Calculated properties

transition-state theory with Eckart tunneling on ωB97M-V//ωB97X-D3(BJ) predicts that the gas-phase reaction MoH2Cp2 + SiF(OSiH3)3 → MoH2CpF + Si(OSiH3)3(cyclo[CHCHCHCHCH]) (second reactant: a molecular model of a fluoride; surface modeled: silica) (remark: not checked against measurements) has a log₁₀ reaction probability per collision (100 °C, high-pressure limit) of -36.3, a log₁₀ reaction probability per collision (200 °C, high-pressure limit) of -30.2, a log₁₀ reaction probability per collision (300 °C, high-pressure limit) of -26.3 and a log₁₀ reaction probability per collision (400 °C, high-pressure limit) of -23.4.